Calculated properties

- C10H9NO3 (P-1, #2): r2SCAN+rVV10 minimum hydrogen–nitrogen bond distance d_min 1.03 Å, minimum carbon–hydrogen bond distance d_min 1.08 Å, minimum carbon–oxygen bond distance d_min 1.21 Å, shortest C–C distance 1.38 Å
- V2O3(SeO3)2 (P21/c, #14): r2SCAN meta-GGA minimum vanadium–oxygen bond distance d_min 1.56 Å, minimum selenium–oxygen bond distance d_min 1.68 Å
- WNiRh2 (I4/mmm, #139): r2SCAN meta-GGA minimum nickel–rhodium bond distance d_min 2.65 Å, minimum tungsten–rhodium bond distance d_min 2.65 Å
- Sr2Pd4GeSb3 (P-4m2, #115): r2SCAN meta-GGA minimum palladium–germanium bond distance d_min 2.64 Å, minimum palladium–antimony bond distance d_min 2.64 Å, minimum strontium–antimony bond distance d_min 3.49 Å
- W2O3(PO4)2 (Pnnm): r2SCAN meta-GGA minimum phosphorus–oxygen bond distance d_min 1.50 Å, minimum tungsten–oxygen bond distance d_min 1.69 Å
- Ba2PdPoO6 (Fm-3m): r2SCAN meta-GGA minimum palladium–oxygen bond distance d_min 2.04 Å, minimum polonium–oxygen bond distance d_min 2.16 Å, minimum barium–oxygen bond distance d_min 2.97 Å
- Nb4MoGe3 (I4/mcm, #140): r2SCAN meta-GGA shortest Ge–Ge distance 2.55 Å, shortest Mo–Mo distance 2.55 Å, minimum molybdenum–germanium bond distance d_min 2.66 Å, minimum niobium–germanium bond distance d_min 2.69 Å
- Y3Ni2PtIn3 (P-62m, #189): r2SCAN meta-GGA minimum nickel–indium bond distance d_min 2.77 Å, minimum platinum–indium bond distance d_min 2.78 Å, minimum yttrium–nickel bond distance d_min 2.98 Å
- EuAgSb (P63/mmc, #194): r2SCAN+rVV10 minimum silver–antimony bond distance d_min 2.74 Å, minimum europium–silver bond distance d_min 3.41 Å
- LiNdSn (P63mc, #186): r2SCAN meta-GGA minimum lithium–tin bond distance d_min 2.75 Å, minimum lithium–neodymium bond distance d_min 3.21 Å
- Y2Sc3Pt4 (P21/c): r2SCAN meta-GGA minimum scandium–platinum bond distance d_min 2.70 Å, minimum yttrium–platinum bond distance d_min 2.90 Å
- C2H4N2O2 (P21/c): r2SCAN+rVV10 minimum hydrogen–nitrogen bond distance d_min 1.01 Å, minimum carbon–hydrogen bond distance d_min 1.08 Å, minimum oxygen–nitrogen bond distance d_min 1.25 Å
- MgFe4B4 (P42/n): r2SCAN meta-GGA shortest B–B distance 1.71 Å, minimum iron–boron bond distance d_min 1.99 Å, minimum magnesium–boron bond distance d_min 2.56 Å
- PbNiCo3O8 (C2/m, #12): r2SCAN+U minimum cobalt–oxygen bond distance d_min 1.85 Å, minimum nickel–oxygen bond distance d_min 2.02 Å, minimum lead–oxygen bond distance d_min 2.21 Å
- K2AgYBr6 (P21/c, #14): r2SCAN+rVV10 minimum yttrium–bromine bond distance d_min 2.78 Å, minimum silver–bromine bond distance d_min 2.82 Å, minimum potassium–bromine bond distance d_min 3.25 Å
- CsTl3U2Te6 (C2/m, #12): r2SCAN+rVV10 minimum uranium–tellurium bond distance d_min 2.89 Å, minimum thallium–tellurium bond distance d_min 3.20 Å, minimum cesium–tellurium bond distance d_min 3.62 Å
- YScAg4 (P4/mmm, #123): r2SCAN meta-GGA minimum scandium–silver bond distance d_min 2.91 Å, shortest Ag–Ag distance 2.92 Å, minimum yttrium–silver bond distance d_min 3.05 Å
- Ta4NbIn (C2/m): r2SCAN meta-GGA minimum tantalum–niobium bond distance d_min 2.85 Å, shortest Ta–Ta distance 2.85 Å, minimum tantalum–indium bond distance d_min 2.93 Å
- ScTi2Pd8 (C2/m, #12): r2SCAN meta-GGA minimum titanium–palladium bond distance d_min 2.61 Å, minimum scandium–palladium bond distance d_min 2.75 Å
- Co2Ni3Rh (C2/m): r2SCAN meta-GGA shortest Co–Co distance 2.43 Å, shortest Ni–Ni distance 2.43 Å, minimum cobalt–nickel bond distance d_min 2.44 Å, minimum cobalt–rhodium bond distance d_min 2.52 Å
- ZrMnSi (Pnma, #62): r2SCAN meta-GGA minimum manganese–silicon bond distance d_min 2.47 Å, minimum zirconium–silicon bond distance d_min 2.76 Å
- Rb4K2BiAs (P-6m2): r2SCAN+rVV10 minimum potassium–arsenic bond distance d_min 3.49 Å, minimum potassium–bismuth bond distance d_min 3.49 Å, shortest Rb–Rb distance 3.54 Å, minimum rubidium–arsenic bond distance d_min 3.60 Å
- Ca2CoC4 (Ibam, #72): r2SCAN meta-GGA shortest C–C distance 1.29 Å, minimum cobalt–carbon bond distance d_min 1.96 Å, minimum calcium–carbon bond distance d_min 2.52 Å
- CoFe5(PO4)6 (R3): r2SCAN+U minimum phosphorus–oxygen bond distance d_min 1.51 Å, minimum cobalt–oxygen bond distance d_min 1.89 Å, minimum iron–oxygen bond distance d_min 1.90 Å
- HfZr2Ga9 (P4/mmm, #123): r2SCAN meta-GGA shortest Ga–Ga distance 2.88 Å, minimum hafnium–gallium bond distance d_min 2.88 Å, minimum zirconium–gallium bond distance d_min 2.88 Å
- Ti5P2Te4 (R-3m, #166): r2SCAN+rVV10 minimum titanium–phosphorus bond distance d_min 2.45 Å, minimum titanium–tellurium bond distance d_min 2.76 Å
- Na5GaGe2 (P21/m, #11): r2SCAN meta-GGA minimum gallium–germanium bond distance d_min 2.33 Å, minimum sodium–germanium bond distance d_min 2.94 Å
- ScV2Ga4 (I4/mmm, #139): r2SCAN meta-GGA shortest Ga–Ga distance 2.57 Å, shortest V–V distance 2.62 Å, minimum scandium–gallium bond distance d_min 2.75 Å
- RbCaCoCl5 (C2/c, #15): r2SCAN+U+rVV10 minimum cobalt–chlorine bond distance d_min 2.28 Å, minimum calcium–chlorine bond distance d_min 2.61 Å, minimum rubidium–chlorine bond distance d_min 3.14 Å
- cadmium orthotellurate (P21/c, #14): r2SCAN meta-GGA minimum tellurium–oxygen bond distance d_min 1.92 Å, minimum cadmium–oxygen bond distance d_min 2.21 Å
- AuS3O9F3 (P21/c, #14): r2SCAN+rVV10 minimum sulfur–oxygen bond distance d_min 1.41 Å, minimum sulfur–fluorine bond distance d_min 1.53 Å, minimum gold–oxygen bond distance d_min 1.98 Å
- Na5CuO2Se (P4/mmm, #123): r2SCAN meta-GGA minimum copper–oxygen bond distance d_min 1.78 Å, minimum sodium–oxygen bond distance d_min 2.30 Å, minimum sodium–selenium bond distance d_min 3.05 Å